With r²SCAN, we obtain for Li₅Pt₂P₂ (space group R3̄m) a formation energy of -0.78 eV atom⁻¹. With r²SCAN, we obtain for YCd₂ (space group P6/mmm) a formation energy of -0.38 eV atom⁻¹.